Simulation summary

- reaction Ru(dmpd)2* → Ru(dmpd)* + dmpd* on Ru(0001) precovered with 5.0 O per nm², 1.59 nm² cell, dmpd: 2,4-dimethylpentadienyl: r2SCAN+rVV10//rev-vdW-DF2 (remark: the same calculation in rev-vdW-DF2 missed its lab check on clean surfaces' barriers; any barrier to entering the layer is left out; DFT didn't follow the whole path) Ea,app (from the gas-phase reactant) -1.15 eV